Simulation summary

Ni₃Pd₂PtSi₃ in Pm, No. 6, -1% equibiaxial strain in (001) | optB88-vdW | volume: 13.3 Å³/atom